Within r2SCAN, Be at the Ga position (4-fold site) in β-gallia (1 in 16) is found to have a net spin moment of the cell of 1 μB and a largest spin moment on one atom of 0.680 μB.
A neutral K interstitial in K2SrSnBr6 in R3 (30-atom cell) was studied in PBEsol, where its net spin moment of the cell equals 1 μB and its largest spin moment on one atom equals 0.208 μB.
Within PBEsol, Cd at the Cu position in delafossite ScCuO2 in R-3m (1 in 7) (remark: doubtful) is found to have a net spin moment of the cell of 0.476 μB and a largest spin moment on one atom of 0.052 μB.
Co at the Sn position in rocksalt tin(II) selenide in Fm-3m (12.5% Co) was studied in AK13 (remark: doubtful: the moment doesn't fit the electron count, so bands are partly filled on this k-mesh), where its net spin moment of the cell equals 2.75 μB and its largest spin moment on one atom equals 2.085 μB.
A neutral Mg-on-Ga antisite defect (site 2 of 2) in tetragonal Mg3Ga2Si3N8 in P-4 (32-atom cell) was studied in r²SCAN+D3(BJ)-ATM, where its net spin moment of the cell equals 1 μB and its largest spin moment on one atom equals 0.107 μB.
Within r2SCAN, P at the O position (site 4 of 4) in tetragonal NaI3O8 in P-4 (6.25% P) is found to have a net spin moment of the cell of 1 μB and a largest spin moment on one atom of 0.546 μB.
Within LDA, P at the S position (site 4 of 8) in monoclinic ordered Cd0.5Zn0.5S in Pm (1 in 16) (remark: doubtful: the moment doesn't fit the electron count, so bands are partly filled on this k-mesh) is found to have a net spin moment of the cell of 0.556 μB and a largest spin moment on one atom of 0.254 μB.
Within PBEsol, Co at the Al position in tetragonal AgCuAl2S4 in I-42m (1 in 8) (remark: doubtful: the moment doesn't fit the electron count, so bands are partly filled on this k-mesh) is found to have a net spin moment of the cell of 3.111 μB and a largest spin moment on one atom of 2.037 μB.
A neutral Ga-on-Mn antisite defect (site 1 of 2) in rhombohedral InMn2GaO6 in R3 (40-atom cell) was studied in r2SCAN, where its net spin moment of the cell equals 28 μB and its largest spin moment on one atom equals 4.095 μB.
Within HLE17, P at the O position in orthorhombic H2MnOCl2 in Pnma (25% P) (remark: doubtful: the cell's symmetry or starting geometry may have kept it from a lower structure) is found to have a net spin moment of the cell of 20.99 μB and a largest spin moment on one atom of 4.639 μB.
Within LDA, a neutral W vacancy in W4MoO12 in I4/mmm (34-atom cell) (remark: doubtful) is found to have a net spin moment of the cell of 1.539 μB.
Within LDA, a neutral Te vacancy in rhombohedral K3NbSeTe3 in R3m (32-atom cell) is found to have a net spin moment of the cell of 1.944 μB and a largest spin moment on one atom of 1.515 μB.
Pt at the vanadium position in wakefieldite (yttrium vanadate) (25% Pt) was studied in LAK, where its net spin moment of the cell equals 1 μB and its largest spin moment on one atom equals 0.465 μB.
Within r2SCAN, Er at the In position in trigonal InGa5P3As3 in P3m1 (1 in 4) is found to have a net spin moment of the cell of 3 μB and a largest spin moment on one atom of 2.938 μB.
P substituting for O (4-fold site) in fergusonite LuNbO4 in C2/c (6.25% P) was studied in PBEsol, where its net spin moment of the cell equals 1 μB and its largest spin moment on one atom equals 0.413 μB.
V substituting for Pt in CuPtF6 in P-1 (1 in 6) was studied in r2SCAN, where its net spin moment of the cell equals 5 μB.
A neutral H interstitial in Ga6PAs2Sb3 in P3m1 (36-atom cell) was studied in AM05 (remark: doubtful), where its net spin moment of the cell equals 0.440 μB and its largest spin moment on one atom equals 0.107 μB.
A neutral Mo-on-Te antisite defect in orthorhombic ordered MoS1.5Te0.5 in Pmc2_1 (24-atom cell) was studied in r²SCAN+rVV10, where its net spin moment of the cell equals 2 μB and its largest spin moment on one atom equals 1.989 μB.
Within r2SCAN, Br at the N position in zincblende indium mononitride (1 in 16) (remark: doubtful: the moment doesn't fit the electron count, so bands are partly filled on this k-mesh) is found to have a net spin moment of the cell of 0.573 μB and a largest spin moment on one atom of 0.022 μB.
A neutral O vacancy (next to 2 Zr) in trigonal Ba3Zr2TiO9 in P-3m1 (30-atom cell) was studied in LDA (remark: doubtful), where its net spin moment of the cell equals 0.367 μB and its largest spin moment on one atom equals 0.048 μB.
A neutral Ni vacancy in tetragonal LaPd8Ni4 in I4/mmm (26-atom cell) was studied in HSE06 (remark: doubtful: the cells may be in different spin or electronic states, so their differences needn't come from the stated change), where its net spin moment of the cell equals 9.421 μB and its largest spin moment on one atom equals 1.442 μB.
Within HSE12s, Cl substituting for O in cubic BaFeO3 in Pm-3m (1 in 24) is found to have a net spin moment of the cell of 33.01 μB and a largest spin moment on one atom of 3.983 μB.
Ti substituting for La in LaVO4 in P21/c (1 in 4) was studied in vdW-DF-C09, where its net spin moment of the cell equals 1 μB and its largest spin moment on one atom equals 0.401 μB.
Within PBEsol, a neutral Rb-on-Sr antisite defect in tetragonal Rb2SrCaAs2 in P-4m2 (24-atom cell) is found to have a net spin moment of the cell of 1 μB and a largest spin moment on one atom of 0.073 μB.
Mn at the Al position in CsCl-type ruthenium monoaluminide (1 in 16) was studied in HSE06 (remark: doubtful), where its net spin moment of the cell equals 0.452 μB.
Within r2SCAN, a neutral Sb vacancy in hexagonal Al3As2Sb in P6_3mc (48-atom cell) (remark: doubtful) is found to have a net spin moment of the cell of 1 μB and a largest spin moment on one atom of 0.125 μB.
Within r²SCAN+rVV10, S at the Br position (next to 1 Ca and 2 Pb) in a sheet of Ca2PbBr6 (1 in 18) is found to have a net spin moment of the cell of 1 μB and a largest spin moment on one atom of 0.435 μB.
Within r2SCAN, vanadium at the In position in cubic PdIn in Pm-3m (1 in 16) (remark: doubtful) is found to have a net spin moment of the cell of 2.989 μB.
A neutral Cs vacancy in CsRbLa2O4 in P-6m2 (32-atom cell) was studied in PBEsol, where its net spin moment of the cell equals 0.997 μB and its largest spin moment on one atom equals 0.060 μB.
Pb at the Al position in tetragonal AgAlGeO4 in I-4 (1 in 5) was studied in AM05, where its net spin moment of the cell equals 0.924 μB and its largest spin moment on one atom equals 0.138 μB.
Mn substituting for Ta in Ba2LaTaO6 in C2/m (1 in 4) was studied in r2SCAN, where its net spin moment of the cell equals 2 μB and its largest spin moment on one atom equals 2.252 μB.
Within PBEsol+U, a neutral Zn-on-Sc antisite defect (4-fold site) in rhombohedral Sc2ZnO4 in R3m (28-atom cell) is found to have a net spin moment of the cell of 0.996 μB and a largest spin moment on one atom of 0.116 μB.